First-principles data

VIrGe (P-42m, #111); BLYP (remark: doubtful: it includes the strain energy of another functional's geometry); formation energy from the elements -0.27 eV/atom
ZrTa2SiC4 (R3m, #160); HSE (remark: doubtful: it includes the strain energy of another functional's geometry); formation energy from the elements -0.39 eV/atom